First-principles data

## bare Ru(0001) surface, reaction Mn(EtCp)2 → Mn(EtCp)* + EtCp* (Mn(EtCp)2 = bis(ethylcyclopentadienyl)manganese), at a gas pressure of 10 Pa, in a 1.01 nm² simulation cell
transition-state theory on optB88-vdW//r²SCAN+rVV10 results
remark: r2SCAN+rVV10 missed its lab check on sticking probabilities; crowded by its periodic images; from a constrained structure, not a true saddle; the adsorbed molecule has a nearly broken bond; with estimated vibrations
log10 of the rate constant from the adsorbed state in s⁻¹ at 250 °C: 7.8

## bare Cu(111) surface, reaction [C6H5N]H* + Ru(EtCp)(NC4H4) → [C6H5N]Ru(NC4H4)* + EtCpH (Ru(EtCp)(NC4H4) = (ethylcyclopentadienyl)(pyrrolyl)ruthenium) at a full inhibitor layer of aniline (bound by aniline → C6H6N* + ½ H2; 5.4 per nm²), less one molecule per cell,, at a gas pressure of 10 Pa, in a 1.48 nm² simulation cell
transition-state theory on optB88-vdW//r²SCAN+rVV10 results
remark: not checked against measurements; a lower path may exist; from a constrained structure, not a true saddle; with estimated vibrations
log10 of the rate constant from the adsorbed state in s⁻¹ at 250 °C: -45.7

## a-SiO$_{2}$ (4.1 OH/nm²), reaction O-[C6H15Si]* + Ru(EtCp)2 → O-Ru(EtCp)* + [C6H15Si]EtCp (Ru(EtCp)2 = bis(ethylcyclopentadienyl)ruthenium) at a full inhibitor layer of (tert-butyl)(dimethylamino)dimethylsilane (bound by SiMe2(tBu)(NMe2) + H* → SiC6H15* + C2H7N; 2.1 per nm²), less one molecule per cell,, at a gas pressure of 10 Pa, in a 1.45 nm² simulation cell
transition-state theory on rev-vdW-DF2//r²SCAN+rVV10 results
remark: not checked against measurements; from a constrained structure, not a true saddle; one patch of a glass that a learned potential made; the slab has a lower form; with estimated vibrations
log10 of the rate constant from the adsorbed state in s⁻¹ at 250 °C: -37.7

## a-HfO$_{2}$ (6.7 OH/nm²), reaction [C4H9S]* + ZnEt2 → Et* + [C4H9S]ZnEt (ZnEt2 = diethylzinc) at a full inhibitor layer of butanethiol (bound by BuSH + OH* → C4H9S* + H2O; 3.3 per nm²), at a gas pressure of 10 Pa, in a 1.19 nm² simulation cell
transition-state theory on HSE06-D3(BJ)//r²SCAN+rVV10 results
remark: not checked against measurements; from a constrained structure, not a true saddle; one patch of a glass that a learned potential made; the constraint may raise the top; with estimated vibrations
log10 of the rate constant from the adsorbed state in s⁻¹ at 250 °C: 6.6

## amorphous Si3N4 with 4.3 NH2 and 4.3 NH per nm², reaction [C4H10O3Si]H* + HfCl4 → [C4H10O3Si]HfCl3* + HCl at a full inhibitor layer of butyltrihydroxysilane (bound by Si(nBu)(OH)3 + NH2* → SiC4H11O3* + NH3; 3.4 per nm²), 1.16 nm² cell, gas at 10 Pa
transition-state theory on rev-vdW-DF2//r²SCAN+rVV10 results
remark: not checked against measurements; from a constrained structure, not a true saddle; its edge-sharing tetrahedra may be unusually reactive; one patch of a glass that a learned potential made; the slab has a lower form; the top may be a constrained point on the way into the layer; with estimated vibrations
log10 of the rate constant from the adsorbed state in s⁻¹ at 250 °C: 9.0

## bare (100) face of TiN, reaction [C4H10Si]H* + MoO2Cl2 → [C4H10Si]MoO2Cl* + HCl at a full inhibitor layer of butylsilane (bound by SiH3(nBu) → SiC4H11* + ½ H2; 5.6 per nm²), at a gas pressure of 10 Pa, in a 1.78 nm² simulation cell
transition-state theory on rev-vdW-DF2//r²SCAN+rVV10 results
remark: not checked against measurements; from a constrained structure, not a true saddle; the reference layer relaxed to a lower form; the top may be a constrained point on the way into the layer; with estimated vibrations
log10 of the rate constant from the adsorbed state in s⁻¹ at 400 °C: -12.2

## bare W(110), reaction Mo(C6H6)2 → Mo(C6H6)* + C6H6* at a full inhibitor layer of butanethiol (bound by BuSH → C4H9S* + ½ H2; 6.1 per nm²), 1.48 nm² cell, gas at 10 Pa
transition-state theory on rev-vdW-DF2//r²SCAN+rVV10 results
remark: not checked against measurements; from a constrained structure, not a true saddle; the inhibitors move aside, over an unknown barrier; with estimated vibrations
log10 of the rate constant from the adsorbed state in s⁻¹ at 250 °C: -73.8

## a-Al$_{2}$O$_{3}$ (7.2 OH/nm²), reaction O-[C3H9Si]* + MoO2(acac)2 → O-MoO(acac)2(O[C3H9Si])* (MoO2(acac)2 = bis(acetylacetonato)dioxomolybdenum) at a full inhibitor layer of (dimethylamino)trimethylsilane (bound by SiMe3(NMe2) + H* → SiC3H9* + C2H7N; 2.7 per nm²), less one molecule per cell,, at a gas pressure of 10 Pa, in a 1.11 nm² simulation cell
transition-state theory on rev-vdW-DF2//r²SCAN+rVV10 results
remark: not checked against measurements; an unconfirmed saddle; crowded by its periodic images; one patch of a glass that a learned potential made; the slab has a lower form; with estimated vibrations
log10 of the rate constant from the adsorbed state in s⁻¹ at 250 °C: -11.8